Calculated properties

3C-SiC (F-43m) with P on 0.926% of the C sites (4.5×10²⁰ cm⁻³) (periodic array of neutral dopants, at the undoped r2SCAN lattice, no spin-orbit coupling) was studied in DFT-r2SCAN (remark: not checked against measurements), where its ΔE of the lowest split CBM level (doped minus undoped) equals -0.103 eV, its spectral weight of the lowest level formed by splitting of the conduction band edge Ec equals 33 %, its shift of the second-lowest split CBM level upon doping equals -0.010 eV and its spectral weight carried by the second-lowest level arising from the conduction-band-edge splitting equals 67 %.
Within HSE06 on r2SCAN geometries, an O atom (bonded to 2 In, 1 Ga and 1 Zn at 2.02 to 2.27 Å) in InGaZnO4 in the amorphous phase (quenched sample no. 7, free of defects) (remark: such values missed their lab check; a learned potential made the glass) is found to have a ¹⁷O quadrupolar coupling constant C_Q of 3.04 MHz.